When SnSi2 (No. 139) is calculated with PET-MAD-S 1.6 (machine-learned potential), the energy relative to the Pm structure is 453.7 meV/atom. We ran r²SCAN on Bi2Se2Te (No. 160) (remark: doubtful: it includes the strain energy of another functional's geometry) and found that its energy relative to the Pm structure is -28.74 meV/atom.